Simulation summary

* Sr₃BN₃ in P4/mmm, O_N, 1c site at fractional coordinates (0.5, 0.5, 0), growth optimized for forming this defect: r2SCAN with HSE06 band edges (remark: further charges may be stable) defect formation energy at the valence band maximum (q = 0) 0.35 eV
* CuNbO₃ in P2₁/c, W_Nb, under the most favorable growth conditions for the defect: r2SCAN with HSE06 band edges (remark: further charges may be stable) defect formation energy with EF halfway between the VBM and CBM 0.54 eV
* Mg3BiN in Pm-3m, interstitial Bi, in the growth that favours it most: r2SCAN with HSE06 band edges (remark: further charges may be stable) defect formation energy with EF halfway between the VBM and CBM 6.65 eV
* film of P4̄3m Cu₃TaS₄(110) on F4̄3m BeTe(110): r2SCAN+rVV10 work of separation 0.57 J/m^2, interface dipole potential 1.59 eV
* Rb2ErPuTe4 in P2/m: r2SCAN+rVV10 (remark: 4f levels left out) formation enthalpy with spin-orbit coupling -1.519 eV atom⁻¹
* pyrochlore gadolinium iridate: r²SCAN magnitude of CQ(Ir) 220 MHz, highest nuclear quadrupole resonance frequency of iridium 110 MHz
* Fe₄Rh₂GaSi in P4̄m2: r2SCAN + SOC rhodium orbital moment m_orb for S ∥ c 0.014 Bohr magnetons, μ_orb of Rh (spins ∥ a) 0.016 Bohr magnetons
* Na₅Hf₂F₁₃ in C2/m, Na_Hf, under the most favorable growth conditions for the defect: r2SCAN with HSE06 band edges defect formation energy at the valence band maximum (q = 0) 4.20 eV, defect formation energy at the valence band maximum (q = -2) 10.20 eV, defect formation energy at the valence band maximum (q = -3) 14.40 eV
* Se₃₆Sb₃₃Ge₃₁ glass: r2SCAN with HSE06's shift (remark: a learned potential made the glass; this method failed a lab check: Tauc gap, between like materials) calculated Tauc gap 0.497 eV
* LaCoIrO6 in P312: r2SCAN+U rms atomic displacement of lanthanum per Cartesian direction at 298 K 0.086 Å, rms atomic displacement of cobalt per Cartesian direction at 298 K 0.066 Å, rms atomic displacement of iridium per Cartesian direction at 298 K 0.064 Å, rms atomic displacement of oxygen per Cartesian direction at 298 K 0.090 Å
* Pnma LaYO3(100) on Pnma PbBi2S4(001): r2SCAN+rVV10 with HSE06 band edges (remark: this method missed its lab check) barrier height for electrons going from PbBi₂S₄ to LaYO₃ 3.49 eV
* AuCr₄S₈ in F4̄3m: r²SCAN elastic shear modulus 17.1 GPa, tensile modulus 47.2 GPa, Ranganathan–Ostoja-Starzewski anisotropy index 2.7
* Cs₅BiMo₄O₁₆ in C2/c, Nb_Mo, at (0.21, 0.31, 0.64), Wyckoff 8f, defect E_form minimized over allowed chemical potentials: r2SCAN with HSE06 band edges (remark: further charges may be stable) defect formation energy with EF halfway between the VBM and CBM 1.14 eV
* P6₃/mmc MoSe₂(0001) on top of Fm3̄m PbSe(111): r2SCAN+rVV10 with HSE06 band edges (remark: this method missed its lab check) barrier height for electrons going from PbSe to MoSe₂ 0.13 eV
* Ga₀.₈₁₂₅In₀.₁₈₇₅N/Ga₀.₉₃₇₅Al₀.₀₆₂₅N heterojunction, (0001) orientation, at the in-plane lattice constant of GaN: HSE06 + SOC (remark: this method failed a lab check: barrier for holes) barrier height for holes going from Ga0.8125In0.1875N to Ga0.9375Al0.0625N 0.255 eV
* Hg₃ZrS₂F₆ in P3̄m1: r²SCAN electric field gradient (EFG) Vzz at mercury nuclei -60.0 ×10²¹ V/m², (Vxx − Vyy)/Vzz at the Hg site 0.16, magnitude of CQ(Hg) 561 MHz, highest nuclear quadrupole resonance frequency of mercury 282 MHz
* bismuth manganite in C2/c: B3LYP spin magnetic moment of Mn 3.32 Bohr magnetons; vs experimental value: BiMnO3 (monoclinic perovskite, C2): ordered moment 3.2 μB (for Mn, 20 K, neutron powder diffraction)
* BaBi₂O₅ in Cmcm, mobile holes (h⁺): r2SCAN + SOC (remark: The undoped crystal's own electrons and holes change the coefficient by 10 μV/K or more up to 10²⁰ per cm³ at 300 K, up to 10²¹ at 600 K and up to 10²¹ at 900 K, and the second set's often at heavier doping and lower temperature too. Those values, of which some even have their sign reversed, hang on the overlap, and on giving electrons and holes the same relaxation time. r2SCAN can close a real gap. HSE06 gives these bands no gap) Seebeck coefficient α for a doping density of 1e+18/cm³ at 300 K -9 uV/K
* BaMg2Zn in R3m: r²SCAN magnitude of CQ(Zn) 13.4 MHz, highest nuclear quadrupole resonance frequency of zinc 4.02 MHz
* rhombohedral LaAlO3 in R-3c, interstitial H: HSE metastable trap level Et − Ev (+/0) 5.34 eV, metastable trap depth Ec − Et (+/0) 0.12 eV, metastable trap level Et − Ev (0/-) 3.26 eV, metastable trap depth Ec − Et (0/-) 2.21 eV
* NbV₂O₆ in P1: r2SCAN+U rms atomic displacement of niobium per Cartesian direction at 0 K 0.032 Å, rms atomic displacement of vanadium per Cartesian direction at 0 K 0.037 Å, rms atomic displacement of oxygen per Cartesian direction at 0 K 0.055 Å
* FeIrZn in Cmcm: r2SCAN + SOC magnetocrystalline anisotropy constant 3.04 MJ/m³, magnetic anisotropy energy (MAE) 0.76 meV per magnetic atom
* MnTiVSe₄ in Cm: r²SCAN rms atomic displacement of manganese per Cartesian direction at 0 K 0.051 Å, rms atomic displacement of titanium per Cartesian direction at 0 K 0.046 Å, rms atomic displacement of vanadium per Cartesian direction at 0 K 0.045 Å, rms atomic displacement of selenium per Cartesian direction at 0 K 0.041 Å
* Rh8Ir2Pt in C2/m: r²SCAN electric field gradient (EFG) Vzz at iridium nuclei -0.67 ×10²¹ V/m², (Vxx − Vyy)/Vzz at the Ir site 0.18, magnitude of CQ(Ir) 13.2 MHz, highest nuclear quadrupole resonance frequency of iridium 6.61 MHz, electric field gradient (EFG) Vzz at platinum nuclei -0.78 ×10²¹ V/m², (Vxx − Vyy)/Vzz at the Pt site 0.59
* Fm3̄m PbSe(110) on top of F4̄3m InAs(110): r2SCAN+rVV10 with HSE06 band edges barrier height for electrons going from InAs to PbSe -0.02 eV
* α-lithium orthoborate, mobile electrons: r2SCAN + SOC Seebeck coefficient α for a doping density of 1e+21/cm³ at 300 K -23 uV/K
* Mn₂Pt₉Sn in P4/mmm: r2SCAN + SOC magnetocrystalline anisotropy constant 1.47 MJ/m³, magnetic anisotropy energy (MAE) 0.85 meV per magnetic atom, anisotropy field 6.1 T, hardness parameter κ 2.25, theoretical (BH)_max 72 kJ/m³
* ScRhIr₂B in P4/mmm: r²SCAN magnitude of CQ(B) 0.294 MHz, highest nuclear quadrupole resonance frequency of boron 0.147 MHz
* CaEuH₂I₂ in P4mm: r2SCAN + SOC magnetocrystalline anisotropy constant 0.61 MJ/m³, magnetic anisotropy energy (MAE) 0.55 meV per magnetic atom, anisotropy field 2.7 T, hardness parameter κ 1.55, theoretical (BH)_max 63 kJ/m³
* NaCuOsO₅ in C2/c, 189Os Mössbauer parameters: r²SCAN osmium nuclear quadrupole coupling e²Qq 26.61 mm/s, electric field gradient (EFG) Vzz at osmium nuclei 37.4 ×10²¹ V/m², (Vxx − Vyy)/Vzz at the Os site 0.19
* MgCoIn2 in Imm2: r2SCAN + SOC magnetocrystalline anisotropy constant 0.24 MJ/m³, magnetic anisotropy energy (MAE) 0.12 meV per magnetic atom
* Zr₂CuGe₄ in Cmcm, mobile electrons: r2SCAN + SOC (remark: The undoped crystal's own electrons and holes change the coefficient by 10 μV/K or more up to 10²⁰ per cm³ at 300 K, up to 10²¹ at 600 K and up to 10²¹ at 900 K, and the second set's often at heavier doping and lower temperature too. Those values, of which some even have their sign reversed, hang on the overlap, and on giving electrons and holes the same relaxation time) Seebeck coefficient α for a doping density of 1e+18/cm³ at 900 K 12 uV/K, Seebeck coefficient α for a doping density of 1e+19/cm³ at 900 K 12 uV/K, Seebeck coefficient α for a doping density of 1e+20/cm³ at 900 K 13 uV/K, Seebeck coefficient α for a doping density of 1e+21/cm³ at 900 K 16 uV/K